Simulation summary

formula & space group & method & atomic volume [Å³ per atom] \\
\hline
CuDySb₂ & P4/nmm & DFT-r2SCAN & 22.7 \\